Task: estimate the MACE-MPA-0 (machine-learned potential) result for orthorhombic Sn-Pb compound SnPb<sub>7</sub> in Pmm2.
Answer: E<sub>form</sub> 0.27 eV atom⁻¹

Q: What does DFT-r2SCAN give for orthorhombic Ag-Cd-Sn compound Ag<sub>5</sub>CdSn<sub>2</sub> in Pmm2?
A: The electronic density of states near the Fermi level (within about 0.2 eV) is 0.234 states/eV per atom.